NbNi5 in F-43m, neutral Nb vacancy, 24-atom cell by GGA-PBEsol → electronic DOS in a window of about ±0.4 eV centered on the Fermi energy 1.389 states/eV per atom
Sn₂GeS₂Se₄ in P3m1, #156, neutral Hᵢ, 36-atom supercell, referenced to the pure elements by HSE06+D3(BJ) (remark: doubtful: it includes the strain energy of another functional's geometry) → E_form -0.07 eV
Cd₃HgSe₃Te in P3m1, #156 by HSE → calculated widest band gap in the vicinity of the Fermi level 0.480 eV, calculated highest occupied to lowest unoccupied eigenvalue gap 0.480 eV
Co-Ag-Ti-Al compound CoAg₃Ti₃Al in C222, #21 by GGA-PBEsol → mass density 7.467 g/cm3, nearest-neighbor distance averaged over all atoms 2.697 angstrom, lattice parameter a 5.594 angstrom, lattice constant b 7.727 angstrom, c-axis length 5.691 angstrom, Al–neighbour distance averaged over the 12 closest atoms 2.812 angstrom